the reaction CH3CHCHC(CH3)O* → CH3CCHC(CH3)O* + H* on Al-terminated Ni2Al3(10-11) by r²SCAN+rVV10//rev-vdW-DF2 (remark: the same calculation in rev-vdW-DF2 missed its lab check) -> E_TS − E_IS, with the adsorbed reactant as initial state 1.66 eV, transition-state energy referenced to the vapor-phase reactant -1.75 eV